Calculated properties

PBEsol+D3(BJ) gives Ga2MgGeN4 [I-4] (+1.5% isotropic strain within the (110) plane) a computed band gap of 1.69 eV.
HSE06@PBE predicts that Ga3AlN4 [P-6m2] has a computed band gap of 2.60 eV. In experiments on Al0.25Ga0.75N (alloy), the optical gap is 4.2 eV (film, nanostructure, 10 K, approximate absorption edge, waveguide layer in GaN quantum dot heterostructure, photoluminescence excitation).
PBEsol gives Nb2VN3 [P-6m2] (+3.6% biaxial strain in the (0001) plane, other dimensions held) a computed band gap of 0.00 eV.
PBEsol predicts that HfSiC2 [R3m] (-1% biaxial strain in the (0001) plane) has a computed band gap of 1.15 eV.